Calculated properties

hydroxylated α-Al2O3(0001) surface with 15.3 bridging OH groups per nm², Br atom (no bond to the surface; accepting 3 H bonds from O) of reacted HBr (split into Br (with no bond to the surface) and H (on O)), adsorbate coverage of 0.73 per nm² by HSE06 ΔSCF on r2SCAN+rVV10 geometries (remark: its lab check passed, but had no case like this; other products may be lower) => bromine 3d5/2 ionisation energy referred to the adsorbate-free surface's vacuum level after calibration against a single measured line 72.06 eV
bare, unpassivated (110) RuAl, Br atom (bonded to H, and to Ru of the surface) of intact adsorbed HBr, adsorbate coverage of 1.00 per nm² by RPBE ΔSCF on r2SCAN+rVV10 geometries (remark: its lab check passed, but had no case like this; at best metastable, as a reacted form is lower) => Br 3d5/2 BE (vs. EF, one-point calibration to experiment) 70.71 eV
pristine Cu(111), Br atom (bonded to B, and to Cu of the surface; one of 3 alike) of intact adsorbed BBr3, adsorbate coverage of 1.14 per nm² by RPBE ΔSCF on r2SCAN+rVV10 geometries (remark: its lab check passed, but had no case like this; at best metastable, as a reacted form is lower) => Br 3d5/2 BE (vs. EF, one-point calibration to experiment) 69.41 eV